DFT results

1. α-NaS in P$\bar{6}$2m, no. 189, under 2 GPa: PBE+D3 calculated band gap 0.74 eV
2. SnHfO$_{3}$ in I4/m, no. 87: DFT (PBEsol) calculated band gap 1.47 eV
3. T2-MgAl$_{2}$C$_{2}$ in P$\bar{3}$m1, no. 164, under biaxial strain of +2.4% in the (0001) plane, other dimensions fixed: DFT (PBE) calculated band gap 1.63 eV
4. rutile SnO$_{2}$ in P4$_{2}$/mnm, no. 136, under biaxial strain of +2.4% in the (110) plane, other dimensions fixed: HSE06@PBE calculated band gap 1.77 eV [measured: unstrained SnO2 (P42/mnm): band gap 3.5 eV (approximate)]